Simulation summary

compound, space group, system, method, remark, result
"Si-H cleavage, SiH₂(GeH₃)-H cluster for SiGe, OH⁻ with N(CH₃)₄⁺, aqueous", -, "1 M pre-complexed etchant, +3 explicit H2O, associative route", ωB97M-V/SMD//B3LYP-D4, this method missed its lab check, gas-phase electronic energy term in the Gibbs free energy barrier ΔG‡ at 25 °C -34.0 kJ/mol; continuum solvation contribution to ΔG‡ at 25 °C 51.5 kJ/mol; zero-point correction to the Gibbs free energy barrier at 25 °C 1.5 kJ/mol; thermal enthalpy contribution to ΔG‡ at 25 °C -1.8 kJ/mol; -TΔS term in the Gibbs free energy barrier at 25 °C 51.3 kJ/mol
"slab model of the tetragonal Hf₀.₅Zr₀.₅O₂ (101) surface (P42/nmc, free-standing, 6 cation layers)", -, "indexed on a 3.6 × 3.6 × 5.2 Å cell, Hf and Zr in alternate planes, with 2 H2O taken up on each face, doped with 2 Gd for Hf and 1 O vacancy per 45 Å² cell, dopants in the middle layers", PBEsol on r2SCAN+rVV10 geometries, not checked against measurements, dissolution energy of bixbyite Gd₂O₃ with displaced host cations forming monoclinic HfO₂ -0.354 eV per Gd
gas-phase protolysis MoCp2Cl2 + HI → MoCpCl2I + CpH, -, -, ωB97X-D3(BJ), -, entropy of reaction at 298 K and 1 bar 55.8 J/(mol K); ZPE contribution to the enthalpy of reaction 3.6 kJ/mol
otherwise clean Ge(001)-2×1, -, "reaction Si2H5* → SiH(SiH3)* + H* (decomposition of an adsorbed fragment; the group's H moves to a surface Ge atom that is bonded to its site, and its Si atom bonds to a surface Ge atom that is bonded to its site) at neighbouring atoms of two dimers in one row (Ge-Si2H5 and Ge-H), 2.56 nm² cell", rev-vdW-DF2//r2SCAN+rVV10, "r2SCAN+rVV10 missed its lab check on barriers; a state with two lone dangling bonds may have a lower, spin-polarized form", reaction barrier referenced to the starting point of the path 0.65 eV; reverse activation energy 0.47 eV
gas-phase TS for protolytic formation of VO(HCOO)Cl₂ from VOCl₃ and HCOOH with release of HCl, -, singlet PES, ωB97X-D3(BJ), -, magnitude of ν_imag 122 cm-1; sum of Hirshfeld atomic charges Σq over the fragment from reactant 1 -0.01 e
zinc-blende SiGe, -, "W_Si, ordered phase of the alloy, minimum-energy defect configuration at each q", DFT-HSE06, the same atoms are lower as another defect; the spin is unsure; not checked against measurements, "relaxation volume ΔV_rel of the -1 charge state, Fermi energy at the valence band edge 6.7 Å³; ΔV_rel (q = -1, E_F = E_C) 9.5 Å³; minimum dE_f/dε over defect orientations for biaxial tensile strain in the (001) plane, q = -1, E_F at the VBM -57 meV/%; max. slope of formation energy vs. (001) biaxial tensile strain across orientational variants of the defect, q = -1, E_F = VBM -23 meV/%; lowest slope of formation energy vs. tensile strain among defect orientations, uniaxial stress along [110], charge -1, Fermi level at the valence band maximum -27 meV/%; upper limit over orientations of the formation energy vs. tensile strain slope, uniaxial stress along [110], charge -1, Fermi energy at the valence band edge -11 meV/%"
F-doped cubic SrTiO₃ (Pm-3m) with 4.17% of the O sites substituted (2.1×10²¹ cm⁻³), -, "neutral dopants in a periodic supercell, undoped r2SCAN lattice parameters, without SOC", HSE06 on r2SCAN geometries, this method missed its lab check; forms that distort the whole host were lower, calculated band gap change of the undoped host at the same electron concentration in a jellium background 0.125 eV; optical mass of the pristine host at the same free-electron density with compensating jellium 0.715 m_0; bare free-carrier plasmon energy of the impurity-free host with the same number of added electrons in jellium 2.01 eV
clean W(110) surface, -, "surface W atom (bonded to H and 10 W; level with the adsorbate-free surface's top heavy atom; one of 2 alike) beside intact adsorbed Sn(NMe2)4, at a coverage of 0.88/nm²", RPBE ΔSCF on r2SCAN+rVV10 geometries, "its lab check passed, but had no case like this; at best metastable, as a reacted form is lower", "W 4f7/2 binding energy (referenced to the Fermi level, calibrated to one measured line) 31.17 eV; binding energy offset of the tungsten 4f7/2 photoemission peak from the substrate's own peak -0.22 eV"
wurtzite ZnS alloyed with Mg at 25% of the cation sites, -, "unstressed, disorder represented by a single Zn₃₆Mg₁₂S₄₈ quasirandom cell", DFT (LDA), not checked against measurements, longitudinal acoustic velocity along c (open circuit) 6.11 km s⁻¹
SiO₂(101) (α-cristobalite) with 4.9 F nm⁻², -, "ligand transfer F* + CH3OH → OCH3* + HF, which hands OCH3 to a top Si atom (originally bonded to 3 O and 1 F), 1.63 nm² slab cell", ωB97M-V//r2SCAN+rVV10 with a CCSD(T) cluster correction, not checked against measurements, "pre-reaction adsorption energy, negative for a bound state -0.43 eV; reaction energy from the separated reactants to the separated products 0.23 eV; energy of the adsorbed product state with respect to the separated reactants -0.05 eV; ΔE_des of the gaseous product 0.28 eV"
OsAl, "Pm-3m, no. 221", In_Al, DFT-r2SCAN, -, "Bader charge on In 0.72 e; In site moment, m(In) 0 Bohr magnetons; V_rel 7.0 Å³; d_min(In-Os) 2.67 angstrom; d_min(In-Al) 3.01 angstrom"
the aqueous cleavage of the Si-O bond of Si(CH=CH2)(CH3)2-OSiH3 (a cluster model of a silylated oxide or low-k film) by water, -, "3 further explicit waters, in pure water, direct path with no adduct", r2SCAN-D4/SMD//B3LYP-D4, this method missed its lab check; the change with temperature is unreliable, "log10 k (Eyring, per bond, k in s⁻¹, 80 °C, pure water) -7.0; log10 k (Eyring, per bond, k in s⁻¹, 160 °C, pure water) -5.1"